Calculated properties

The neutral point defect Ga_In (site 1 of 3) in monoclinic Ga3In3SeTe5 (Cm, #8) (vs. pure elements, 36 atoms/cell) was studied in PET-MAD-S 1.6+D3(BJ) (machine-learned potential), where its formation energy equals 0.06 eV.
A neutral Ni vacancy in IrRhNiAl3 (P3m1) (36-atom cell, from the pure elements) was studied in r²SCAN, where its formation energy equals 0.63 eV.
Within PET-OMAD-S (machine-learned potential), the neutral point defect V_Au (site 1 of 2) in orthorhombic Au3Zr (Pmmn, #59) (32-atom supercell, Zr-rich conditions) is found to have a formation energy of 0.74 eV.
The neutral point defect Li_Cd in hexagonal BCdLiO3 (vs. pure elements, 36 atoms/cell) was studied in r²SCAN, where its formation energy equals 0.42 eV.
The neutral point defect V_Zr (site 3 of 3) in monoclinic CO3Zr8 (C2/m, #12) (vs. pure elements, 36 atoms/cell) was studied in HSE (remark: doubtful: it includes the strain energy of another functional's geometry), where its formation energy equals 4.00 eV.
A neutral Ti vacancy (next to 6 Au, 6 Ti and 2 Zr) in ZrTi3Au4 (P4mm) (32-atom cell, from the pure elements) was studied in HSE (remark: doubtful: it includes the strain energy of another functional's geometry), where its formation energy equals 3.07 eV.
Within r²SCAN+D4, the neutral point defect V_Al in tetragonal AlCu2GaTe4 (I-42m, #121) (vs. pure elements, 32 atoms/cell) (remark: doubtful) is found to have a formation energy of 2.10 eV.
Within mBEEF, the neutral point defect V_P in orthorhombic LiMnO4P (Cmcm, #63) (vs. pure elements, 28 atoms/cell) (remark: not the ground state; doubtful: it includes the strain energy of another functional's geometry) is found to have a formation energy of 8.86 eV.
Within rev-vdW-DF2, the neutral point defect Se_Mo in hexagonal MoNbS2Se2 (P-6m2, #187) (vs. pure elements, 24 atoms/cell) is found to have a formation energy of 4.69 eV.
A neutral Si vacancy (next to 2 Mo, 5 Si and 3 Ta) in TaMo2Si6 (C222) (36-atom cell, from the pure elements) was studied in r²SCAN, where its formation energy equals 1.87 eV.
The neutral point defect V_Ga in tetragonal Ca2GaInN2 (P4mm, #99) (vs. pure elements, 24 atoms/cell) was studied in GGA-PBEsol (remark: doubtful), where its formation energy equals 2.73 eV.
Within r²SCAN, the neutral point defect Pd_La in hexagonal IrLa3Pd2Sn3 (P-62m, #189) (vs. pure elements, 27 atoms/cell) is found to have a formation energy of 2.93 eV.
The neutral point defect V_In (site 3 of 4) in monoclinic GaIn2P3 (Cm, #8) (vs. pure elements, 36 atoms/cell) was studied in vdW-DF2 (remark: doubtful: it includes the strain energy of another functional's geometry), where its formation energy equals 2.38 eV.
A neutral Ni vacancy in RbNiBr3 (P63/mmc) (30-atom cell, from the pure elements) was studied in GGA-PBEsol (remark: not the ground state), where its formation energy equals 0.96 eV.
The neutral point defect V_Cr (site 1 of 3) in trigonal Cr3HfN6Ti2 (P3m1, #156) (vs. pure elements, 48 atoms/cell) was studied in BEEF-vdW (remark: doubtful: it includes the strain energy of another functional's geometry), where its formation energy equals 0.60 eV.
A neutral Rb-on-K antisite in RbK2Bi (Fm-3m) (32-atom cell, from the pure elements) was studied in GGA-PBEsol, where its formation energy equals 0.11 eV.
A neutral Se-on-Mo antisite (next to 6 S) in Mo2V2S5Se3 (Pm) (24-atom cell, from the pure elements) was studied in PET-MAD-S 1.6 (machine-learned potential) (remark: doubtful: it includes the strain energy of another functional's geometry), where its formation energy equals 5.69 eV.
Within MS0, a neutral Te-on-Se antisite (site 2 of 3) in CdHg4Se3Te2 (Cm) (30-atom cell, from the pure elements) (remark: doubtful: it includes the strain energy of another functional's geometry) is found to have a formation energy of -0.07 eV.
A neutral Li vacancy in Cs3Li3As2 (R-3m) (32-atom cell, from the pure elements) was studied in PET-OMat-S (machine-learned potential), where its formation energy equals 1.43 eV.
Within r²SCAN+D4, the neutral point defect V_Ga (site 1 of 2) in orthorhombic AlAs4Ga2In (Pmm2, #25) (vs. pure elements, 32 atoms/cell) is found to have a formation energy of 3.83 eV.
Within r²SCAN, the neutral point defect Ti_Ni in hexagonal AlNi2Ti (P6_3/mmc, #194) (vs. pure elements, 32 atoms/cell) is found to have a formation energy of 2.06 eV.
The neutral point defect Y_Ru in tetragonal RuSiY (P4/nmm, #129) (vs. pure elements, 24 atoms/cell) was studied in vdW-DF-cx (remark: doubtful: it includes the strain energy of another functional's geometry), where its formation energy equals 2.45 eV.
The neutral point defect V_Y (site 1 of 2) in monoclinic In3N8Sc2Y3 (C2/m, #12) (vs. pure elements, 32 atoms/cell) was studied in r²SCAN, where its formation energy equals 9.29 eV.
Within GGA-PBEsol, a neutral Sn vacancy (next to 2 Ge and 2 Si) in Si5Ge3Sn2 (Imm2) (30-atom cell, from the pure elements) is found to have a formation energy of 2.20 eV.
Within GGA-PBEsol, the neutral point defect Ga_Mn in tetragonal Co2Ga2IrMn2Pt (P-4m2, #115) (vs. pure elements, 32 atoms/cell) is found to have a formation energy of -0.29 eV.
A neutral Mg-on-Y antisite in Mg3Y3IrCuZn (P3) (27-atom cell, from the pure elements) was studied in PET-MAD-S 1.6 (machine-learned potential), where its formation energy equals 0.93 eV.
The neutral point defect O_i in monoclinic Ba2Se4Ti (P2_1/m, #11) (vs. pure elements, 28 atoms/cell) was studied in r²SCAN, where its formation energy equals -1.24 eV.
Within mBEEF, a neutral Pt interstitial in PtSeTe (P3m1) (45-atom cell, from the pure elements) (remark: doubtful: it includes the strain energy of another functional's geometry) is found to have a formation energy of 1.00 eV.
Within HSE, a neutral Mo-on-Ni antisite (next to 12 Ni) in MoNi7 (Fm-3m) (32-atom cell, Ni-rich) (remark: doubtful: it includes the strain energy of another functional's geometry) is found to have a formation energy of 1.03 eV.
Within LAK, the neutral point defect V_Pb (next to 4 S and 2 Se) in monoclinic PbSSeSn (P2/m, #10) (vs. pure elements, 32 atoms/cell) (remark: doubtful: it includes the strain energy of another functional's geometry) is found to have a formation energy of 0.97 eV.
The neutral point defect La_Mg in tetragonal La2MgOY (P4/mmm, #123) (vs. pure elements, 40 atoms/cell) was studied in GGA-PBEsol, where its formation energy equals 0.60 eV.
The neutral point defect Br_i in orthorhombic Br5CsSn2 (Fmmm, #69) (vs. pure elements, 32 atoms/cell) was studied in r²SCAN-L (remark: doubtful: it includes the strain energy of another functional's geometry), where its formation energy equals 0.90 eV.